Formula	System	Theory	Remark	Result
Si dangling bond (backed by two C and one N) with P substituted for the Si, near the interface of nitrided SiO2 on 4H-SiC(11-20)	0.7 Å on the 4H-SiC side of interface 2	DFT-HSE06	one site in one model	net spin moment (charge state 0) 0.00 μB; length of the P atom's shortest bond, to N (charge state 0) 1.775 Å; intrinsic atomic orbital (IAO) charge of the P atom (charge state 0) 0.68 e
O vacancy with added F near the interface of HfO2/SiO2 on Si(001) (model 2)	0.0 Å deep in Si, interface 1, top SiO2/Si(001) interface	DFT-HSE06	one site in one model	net spin moment (charge state +1) 0.00 μB; length of the F atom's shortest bond, to Si (charge state +1) 1.792 Å; intrinsic atomic orbital (IAO) charge of the F atom (charge state +1) -0.46 e
Al vacancy near the heterointerface of Al0.5Ga0.5N grown pseudomorphically on GaN(0001)	4.1 Å into Al0.5Ga0.5N off interface 1, where GaN presents its Ga face (0001) to Al0.5Ga0.5N, 4×N coordination	DFT-HSE06	one site in one model	net spin moment (charge state -2) 1 μB; shortest distance across the vacancy, N-N (charge state -2) 3.52 Å; largest Hirshfeld spin of one atom, on N (charge state -2) 0.74 μB
H interstitial at Si3N4/polar Al0.25Ga0.75N interfaces	2.0 Å into the amorphous Si3N4 from interface 2, the N face, (000-1), of Al0.25Ga0.75N against Si3N4, bonded to 1 N at charge +1, bonded to 1 N at charge -1	DFT-HSE06	one site in one model; the defect moves or rebonds away from this site; the H stays a proton, with its electrons on the stack's own atoms	net spin moment (charge state -1) 0.00 μB; length of the H atom's shortest bond, to N (charge state -1) 1.005 Å; intrinsic atomic orbital (IAO) charge of the H atom (charge state -1) 0.31 e
Fe-on-Ga substitutional defect near the amorphous Al2O3/amorphous InGa3Zn2O8 heterointerface	0.4 Å from interface 1 in a-InGa3Zn2O8, coordinated by 4 O	DFT-HSE06	one site in one model	net spin moment (charge state 0) 5 μB; length of the Fe atom's shortest bond, to O (charge state 0) 1.837 Å; intrinsic atomic orbital (IAO) charge of the Fe atom (charge state 0) 1.79 e; largest Hirshfeld spin of one atom, on Fe (charge state 0) 4.18 μB
isolated Cl atom on free-standing 1L h-BN with a hexagonal six-atom pore whose 6 rim atoms are each bonded to one H	at the landing position	HSE06-D3(BJ) on r2SCAN+rVV10 geometries	-	net spin moment 1 μB; computed gap between the filled and empty levels at Γ (in a periodic sheet of 72 atoms) 1.13 eV
near-interface O vacancy complexed with 2 F atoms at Si4O5N2/Si(001)	depth in a-Si4O5N2 = 0.6 Å, relative to interface 1	DFT-HSE06	one site in one model; its depth differs with its charge	net spin moment (charge state 0) 0.00 μB
one S atom on free-standing monolayer 1H-WS2 with two S vacancies, one in each face and as close as they can be	permeation TS	HSE06-D3(BJ) on r2SCAN+rVV10 geometries	bonds of the sheet break open; changing places with one of the sheet's atoms may be far easier	net spin moment 2 μB; computed gap between the filled and empty levels at Γ (in a periodic sheet of 79 atoms) 1.65 eV